Simulation summary

Compound & Symmetry & Case & experiment & Functional & Result \\
\hline
BiRuO$_3$ & R3c & - & - & GGA-PBEsol & volumetric mass density 10.09 g/cc; avg. NN distance r$_{NN}$ 2.098 Å; unit-cell edge length a 5.735 Å; length of lattice vector c 12.41 Å; avg. NN distance at the Ru site (6 neighbors) 2.043 Å \\
hcp Co & - & - & density 8.8 g/cm³ (hexagonal, 293 K), a = 2.507, c = 4.07 Å (hcp, 298 K, average of several determinations) & GGA-PBEsol & volumetric mass density 9.477 g/cc; avg. NN distance r$_{NN}$ 2.436 Å; unit-cell edge length a 2.453 Å; length of lattice vector c 3.963 Å; avg. NN distance at the Co site (12 neighbors) 2.444 Å \\
ScGaO$_3$ & R3c & - & - & GGA-PBEsol & volumetric mass density 5.088 g/cc; avg. NN distance r$_{NN}$ 1.960 Å; unit-cell edge length a 5.172 Å; length of lattice vector c 13.75 Å; avg. NN distance at the Sc site (6 neighbors) 2.114 Å \\
Hg$_2$STe & P3m1 & - & - & GGA-PBEsol & volumetric mass density 7.761 g/cc; avg. NN distance r$_{NN}$ 2.616 Å; unit-cell edge length a 4.380 Å; length of lattice vector c 7.223 Å; avg. NN distance at the Hg site (4 neighbors) 2.697 Å \\
AuBi & P4/mmm & - & - & GGA-PBEsol & volumetric mass density 14.63 g/cc; unit-cell edge length a 3.433 Å; length of lattice vector c 3.910 Å; avg. NN distance at the Au site (12 neighbors) 3.222 Å \\
rock-salt NaI & - & +1.2% biaxial strain in the (001) plane & unstrained NaI (Fm-3m): density 3.67 g/cm³ (nominal density) & GGA-PBEsol & volumetric mass density 3.740 g/cc; avg. NN distance r$_{NN}$ 3.181 Å; shortest I–X distance (X in the first shell) 3.181 Å; longest I bond length in the first coordination shell 3.235 Å; strain along the (001) plane normal -0.485 % \\
Na$_2$HOI & Pnma & - & - & GGA-PBEsol & volumetric mass density 2.632 g/cc; avg. NN distance r$_{NN}$ 1.891 Å; unit-cell edge length a 13.70 Å; cell length b 6.771 Å; length of lattice vector c 5.167 Å; avg. NN distance at the Na site (2 neighbors) 2.311 Å \\
Ga$_2$PAs & P$\bar{4}$m2 & - & - & GGA-PBE & volumetric mass density 4.582 g/cc; avg. NN distance r$_{NN}$ 2.427 Å; unit-cell edge length a 3.979 Å; length of lattice vector c 11.23 Å; avg. NN distance at the Ga site (4 neighbors) 2.435 Å \\
LuNbTe$_2$ & P$\bar{3}$m1 & - & - & GGA-PBE & volumetric mass density 8.985 g/cc; avg. NN distance r$_{NN}$ 2.893 Å; unit-cell edge length a 3.755 Å; length of lattice vector c 7.916 Å; avg. NN distance at the Lu site (12 neighbors) 3.390 Å \\
SbO2 & P42/mnm & - & SbO2 (phase not stated): density 6.643 g/cm³ (powder, specific gravity, heated for 42 h) & GGA-PBEsol & volumetric mass density 6.249 g/cc; avg. NN distance r$_{NN}$ 2.134 Å; unit-cell edge length a 4.931 Å; length of lattice vector c 3.361 Å; shortest Sb–X distance (X any atom) 2.134 Å \\
CaAl$_2$ & I4/mmm & - & CaAl2 (Fd-3m): density 2.405 g/cm³ (X-ray density) & GGA-PBEsol & volumetric mass density 2.404 g/cc; avg. NN distance r$_{NN}$ 2.917 Å; unit-cell edge length a 3.330 Å; length of lattice vector c 11.71 Å; avg. NN distance at the Al site (13 neighbors) 3.148 Å \\
Co$_3$Ir & Pmm2 & - & - & GGA-PBEsol & volumetric mass density 13.35 g/cc; avg. NN distance r$_{NN}$ 2.496 Å; unit-cell edge length a 2.575 Å; cell length b 4.069 Å; length of lattice vector c 4.381 Å; avg. NN distance at the Co site (12 neighbors) 2.530 Å \\
Hf$_5$NbN$_6$ & C2/m & - & - & r²SCAN & volumetric mass density 12.99 g/cc; avg. NN distance r$_{NN}$ 2.221 Å; unit-cell edge length a 5.521 Å; cell length b 9.551 Å; length of lattice vector c 5.488 Å; angle between the a and c axes of the conventional cell 109.2 ° \\
AlNbC$_2$ & P6$_3$mc & - & - & GGA-PBEsol & volumetric mass density 4.652 g/cc; avg. NN distance r$_{NN}$ 2.021 Å; unit-cell edge length a 3.442 Å; length of lattice vector c 10.01 Å \\
PtAgCuIn & Pmmm & - & - & GGA-PBEsol & volumetric mass density 12.70 g/cc; avg. NN distance r$_{NN}$ 2.770 Å; unit-cell edge length a 3.906 Å; cell length b 3.929 Å; length of lattice vector c 4.101 Å; avg. NN distance at the In site (12 neighbors) 2.814 Å \\
WPO$_5$ & P4/nmm & - & - & GGA-PBEsol & volumetric mass density 6.096 g/cc; avg. NN distance r$_{NN}$ 1.643 Å; unit-cell edge length a 6.476 Å; length of lattice vector c 3.830 Å; average first-shell bond length around the W site 1.906 Å \\